DFT results

| crystal | space group | system | method | remark | result |
|---|---|---|---|---|---|
| AlZnLa₃S₇ | P6₃, no. 173 | Zn antisite on the Al site (Zn_{Al}), Δμ at the growth limit of lowest defect ΔHf | r2SCAN with HSE06 band edges | further charges may be stable | formation energy with Fermi level at valence band top (charge +1) 1.04 eV; formation energy with Fermi level at valence band top (charge -1) 2.06 eV |
| GaAl3N4 | Cm | N migration by the vacancy mechanism, charge: -3, path: the easiest | r2SCAN on a learned potential's paths | - | migration barrier 2.98 eV |
| Y3Mg3Ir2Ag | P-62m | (0001) surface, ending in Mg3Ir2 over Y3Ag | r2SCAN | - | work function 3.61 eV |
| stannite SnCdCu₂S₄ | - | substitutional Li on the Cd site (Li_{Cd}), Δμ at the growth limit of lowest defect ΔHf | r2SCAN with HSE06 band edges | - | formation energy with Fermi level in mid gap 0.31 eV |
| alpha-CaF₂ | - | H–vacancy defect pair (Hᵢ–V_{F}) | HSE06 | - | net spin moment (charge +2) 0 μB |
| La2Ni3Ru | R-3m | (01-12) surface, ending in half a plane of Ni over La | r2SCAN | - | outer atoms move out from slab middle (Ni) -0.36 Å |
| skutterudite IrP3 | Im-3 | (310) surface, ending in P over 2 P, 2 P (out of 3 P) and 2 Ir, from the bulk band edges | HSE06 | - | ionization energy 4.70 eV |
| CrAsS₄ (100) | C2/m, no. 12 | 2 S termination above CrAs, from the bulk band edges | HSE06 | - | ionization energy 6.62 eV |
| Mo | - | N hopping between interstitial positions | r2SCAN | - | migration barrier (in all three dimensions) 0.74 eV |
| Mg2Ti3O8 | P63mc | Mn on Mg's site, site 2b at 1/3 2/3 0.39 | r2SCAN with HSE06 band edges | further charges may be stable | transition level above valence band (+1/0) 3.12 eV; transition level below conduction band (+1/0) 1.27 eV |
| Nb₄SnBa₆O₁₈ | R3̄m, no. 166 | substitutional W on the Nb site (W_{Nb}), 6c (0, 0, 0.45) | r2SCAN with HSE06 band edges | further charges may be stable | zero phonon line (hole capture at charge 0) 3.93 eV; relaxation energy (hole capture at charge 0) 0.81 eV; mean phonon energy (hole capture at charge 0) 79 meV; lower bound on the Huang Rhys factor (hole capture at charge 0) 10.2; classical barrier to nonradiative capture (hole capture at charge 0) 3.03 eV; emission peak if radiative (hole capture at charge 0) 3.12 eV |
| Sr3BCNCl2 | Pnma | (201) surface, ending in SrCl (out of Sr2CCl) over N, SrB, SrC (out of Sr2CCl) and CCl, from the bulk band edges | HSE06 | - | ionization energy 3.31 eV |
| Mo₃TaB₂C₂ (100) | Amm2, no. 38 | Mo₂BC termination above TaMoBC | r2SCAN | - | work function 4.28 eV |
| Zn₀.₆₂₅Mg₀.₃₇₅GeO₃ | R3̄, no. 148 | substitutionally disordered alloy | HSE06 | - | calculated band gap with spin-orbit coupling 4.85 eV; calculated least direct gap 5.10 eV; calculated gap bowing 0.59 eV |
| wurtzite BeO | - | Cl hopping between interstitial positions, charge state +1 | r2SCAN | this method missed its lab check | migration barrier (within the (0 0 1) plane) 1.94 eV |
| vysotskite (PdS) | P4₂/m, no. 84 | (100) facet, Pd termination above 2 S, from the bulk band edges | HSE06 | - | ionization energy 6.65 eV |